Computed values

AgNiY2Mg (Cmmm), +3% biaxial strain in the (100) plane by BLYP (remark: doubtful) => density of states within about 0.2 eV of the Fermi level 0.830 states/eV per atom
C15 Co2Sc by GGA-PBE => density of states within about 0.2 eV of the Fermi level 1.120 states/eV per atom, spin polarisation near the Fermi level -50.10 %, largest spin moment on one atom 1.126 μB
Al3Cu2 (P-3m1), on the lattice of Pd2Al3 by GGA-PBEsol => density of states within about 0.2 eV of the Fermi level 0.325 states/eV per atom
GaSb (Fm-3m) by PBE+D3(BJ) => density of states within about 0.2 eV of the Fermi level 0.565 states/eV per atom, mean Fermi velocity 11.65 10⁵ m/s, energy relative to the P4/mmm structure -99.53 meV/atom
Sc3V3Bi2 (Amm2), at 2 GPa by rSCAN (remark: doubtful) => density of states within about 0.2 eV of the Fermi level 1.060 states/eV per atom
Cu2OS (P-6m2), at 10 GPa by r²SCAN => density of states within about 0.2 eV of the Fermi level 0.713 states/eV per atom, mean Fermi velocity 2.834 10⁵ m/s
SnCa2 (P6_3/mmc), on the lattice of Ca2Ge by GGA-PBE => density of states within about 0.2 eV of the Fermi level 0.096 states/eV per atom
γ-TiH (P42/mmc) by LDA (VWN) => density of states within about 0.2 eV of the Fermi level 0.590 states/eV per atom
TlZn3PAs2 (P-6m2) by TPSS => density of states within about 0.2 eV of the Fermi level 0.453 states/eV per atom
Re7Ta3 (P3m1), at 6 GPa by GGA-PBEsol => density of states within about 0.2 eV of the Fermi level 0.910 states/eV per atom
NbLiSe3 (R-3c), at 1 GPa by GGA-PBE => density of states within about 0.2 eV of the Fermi level 0.164 states/eV per atom
Mo2Ni (Fm-3m) by r²SCAN => density of states within about 0.2 eV of the Fermi level 1.232 states/eV per atom, mean Fermi velocity 3.727 10⁵ m/s
PbInLi2 (Fm-3m) by PBE+D3 => density of states within about 0.2 eV of the Fermi level 0.335 states/eV per atom
In3YN4 (Pm-3m) by LDA (remark: doubtful) => density of states within about 0.2 eV of the Fermi level 0.028 states/eV per atom
Au2Mn (I4/mmm) by GGA-PBEsol => density of states within about 0.2 eV of the Fermi level 0.295 states/eV per atom, mean Fermi velocity 8.533 10⁵ m/s, spin polarisation near the Fermi level 0.18 %, largest spin moment on one atom 3.853 μB; vs experimental value: ordered moment = 3 μB (CaC2 type, for Mn)
HfZrTi2Si4 (Pmmm) by vdW-DF-C09 => density of states within about 0.2 eV of the Fermi level 0.516 states/eV per atom
Ni3Cu (Pm-3m) by GGA-PBEsol (remark: doubtful) => density of states within about 0.2 eV of the Fermi level 1.171 states/eV per atom, mean Fermi velocity 2.673 10⁵ m/s, spin polarisation near the Fermi level -55.99 %
PtTi3 (Pm-3n), -1.5% uniaxial strain along [111] by GGA-PBE => density of states within about 0.2 eV of the Fermi level 1.234 states/eV per atom, energy relative to the unstrained cell 1.790 meV/atom, uniaxial stress, positive in tension -2.178 GPa
NbHfCN (P4/mmm) by GGA-PBE => density of states within about 0.2 eV of the Fermi level 0.367 states/eV per atom, mean Fermi velocity 7.688 10⁵ m/s
Pt2ThSi2 (I4/mmm), -3.6% biaxial strain in the (100) plane by GGA-PBEsol => density of states within about 0.2 eV of the Fermi level 0.445 states/eV per atom, energy relative to the unstrained cell 47.34 meV/atom, mean in-plane stress, positive in tension -12.57 GPa
RuIr (P-6m2), -1% biaxial strain in the (0001) plane by r2SCAN+rVV10 => density of states within about 0.2 eV of the Fermi level 0.850 states/eV per atom, mean Fermi velocity 5.807 10⁵ m/s, energy relative to the unstrained cell 7.091 meV/atom, mean in-plane stress, positive in tension -8.211 GPa
RuMo (R-3m) by vdW-DF-cx => density of states within about 0.2 eV of the Fermi level 1.032 states/eV per atom, mean Fermi velocity 5.554 10⁵ m/s, energy relative to the P-3m1 structure 8.25 meV/atom
NbTiZrN3 (Imm2) by GGA-PBE => density of states within about 0.2 eV of the Fermi level 0.392 states/eV per atom
antiperovskite AlCo3C by r²SCAN (remark: doubtful) => density of states within about 0.2 eV of the Fermi level 0.484 states/eV per atom